Simulation summary

- RbZn$_{4}$(BO$_{3}$)$_{3}$ (P2/c), N-for-O substitution (NO), 4g (0.27, 0.3, 0.04): DD-RSH-CAM transition level ε(+1/0) measured from the VBM 1.65 eV, transition level ε(+1/0) measured down from the CBM 5.65 eV, transition level ε(0/-1) measured from the VBM 4.23 eV, transition level ε(0/-1) measured down from the CBM 3.07 eV
- Cu6Zn3Sn3Se4S8 (Cm), Cu vacancy, site 4b at 0.16 0.25 0.33: HSE06 transition level ε(0/-1) measured from the VBM 0.05 eV, transition level ε(0/-1) measured down from the CBM 0.88 eV
- wurtzite gallium nitride (P6$_{3}$mc), defect pair of an Al-for-Ga substitution and a Sn-for-Ga substitution (AlGa–SnGa): HSE06 defect magnetic moment μ in the q = +1 state 0 μ_B
- LiN3 (C2/m), S on N's site, site 4i at 0.38 0 0.26: r²SCAN with HSE06 band edges (remark: further charges may be stable) unpaired electron number in the q = +1 state 0.00, unpaired electron number in the q = 0 state 1, unpaired electron number in the q = -1 state 0.00
- (001) β-K2SO4-type rubidium tetrachlorocobaltate surface, Rb-terminated, with 2 Cl, pattern: 2 of 2 that end so beneath, from the bulk band edges: HSE06 electron affinity (EA) 2.1 eV
- NbO2 (I41/a), interstitial H, in the growth that favours it most: r²SCAN with HSE06 band edges E$_{form}$ at the VBM (q = +1) 0.59 eV, E$_{form}$ at the VBM (q = -1) 2.71 eV
- ZrSe3 (P21/m), Se migration by the vacancy mechanism, path: the easiest: r²SCAN+rVV10 on a learned potential's paths migration barrier E$_{m}$ 1.69 eV
- barium magnesium fluoride (BaMgF$_{4}$) (Cmc2$_{1}$), F interstitial (F$_{\mathrm{i}}$): HSE06 transition level ε(+1/0) measured from the VBM 0.96 eV, transition level ε(+1/0) measured down from the CBM 8.35 eV, transition level ε(0/-1) measured from the VBM 2.38 eV, transition level ε(0/-1) measured down from the CBM 6.93 eV
- MgBeSe$_{2}$ (I-42d), Se vacancy (VSe), in the growth limit that most favours this defect: r²SCAN with HSE06 band edges (remark: further charges may be stable) E$_{form}$ at the VBM (q = +2) -1.11 eV, E$_{form}$ at the VBM (q = +1) 0.66 eV, E$_{form}$ at the VBM (q = 0) 2.70 eV, E$_{form}$ at the VBM (q = -1) 6.33 eV, E$_{form}$ at the VBM (q = -2) 9.96 eV, E$_{form}$ at the VBM (q = -3) 14.56 eV
- (010) ordered MgSe$_{0.8}$S$_{0.2}$ surface (Immm), Mg$_{5}$Se$_{4}$S-terminated, with Mg$_{5}$Se$_{4}$S beneath, from the bulk band edges: HSE06 electron affinity (EA) 2.8 eV
- alpha-NiMoO4 (C2/m), (001) surface, ending in 2 O over Ni, 2 O (out of 3 O) and 2 Mo, from the bulk band edges: r²SCAN+U electron affinity (EA) 4.3 eV
- ZnSi$_{0.25}$Sn$_{0.75}$As$_{2}$ (I-42d), random mixed crystal: r²SCAN+rVV10 volume 24 Å³/atom
- (010) Zn$_{3}$Se$_{2}$S surface (Cc), Zn$_{2}$SeS-terminated, with Zn$_{2}$SeS beneath, from the bulk band edges: HSE06 VBM depth below vacuum 6.4 eV
- (102) Ag$_{2}$InGaS$_{4}$ surface (I-4), S-terminated, with Ag$_{2}$InGaS$_{3}$ beneath, from the bulk band edges: HSE06 VBM depth below vacuum 6.5 eV
- (10-12) EuZnSi surface (P6$_{3}$/mmc), ZnSi-terminated, with 2 Eu beneath: r²SCAN local magnetic moment of the topmost Eu atoms 6.81 μ_B
- lanthanum hypophosphite (La(H$_{2}$PO$_{2}$)$_{3}$) (P-1), (101) surface plane, terminated by H (out of H$_{2}$O), with PO, H, H, H, HO (out of H$_{2}$O) and PO beneath: r²SCAN γ$_{surf}$ 0.1 J/m2
- YSc$_{3}$Se$_{6}$ (P2$_{1}$/m), Mg-for-Y substitution (MgY): DD-RSH-CAM transition level ε(0/-1) measured from the VBM 0.03 eV, transition level ε(0/-1) measured down from the CBM 1.29 eV
- HfZrO4 (Pc), W on Hf's site next to Y on Zr's site, an ordered alloy: PBE0 (remark: some electrons of W_Hf–Y_Zr(-4) may be the host's own; some electrons of W_Hf–Y_Zr(-5) may be the host's own) transition level ε(-4/-5) measured from the VBM 5.80 eV
- (111) Pd$_{2}$AuBi surface (Fm-3m), terminated by a half layer of Bi, with Pd beneath: r²SCAN γ$_{surf}$ 0.9 J/m2
- Ba2GdNbO6 (I4/m), (100) surface, ending in O over O and Ba2GdNbO2, from the bulk band edges: HSE06 electron affinity (EA) 2.1 eV
- wurtzite zinc oxide, Mo$_{\mathrm{i}}$ diffusion, charge state +4, unpaired electrons: 2: r²SCAN (remark: In r2SCAN a form with the displaced host atom further from the guest, or the host further rearranged, lies up to 0.8 eV below the lowest compact form) migration energy for two-dimensional diffusion in the (0 0 1) plane 1.06 eV, activation barrier for 3D migration (upper bound) 1.12 eV
- (001) NiTi$_{2}$O$_{5}$ surface (Cmcm), terminated by a half layer of NiO, with O beneath, from the bulk band edges: r²SCAN+U electron affinity (EA) 3.4 eV
- 4H-zinc sulfide, S-on-Zn antisite (SZn), Wyck. 2b, frac. coords. 1/3 2/3 0.25: HSE06 transition level ε(-1/-2) measured from the VBM 2.31 eV, transition level ε(-1/-2) measured down from the CBM 1.09 eV
- sodium dichromate (Na$_{2}$Cr$_{2}$O$_{7}$) (P-1), (101) surface plane, O-terminated, with NaO$_{2}$ beneath, from the bulk band edges: HSE06 electron affinity (EA) 4.5 eV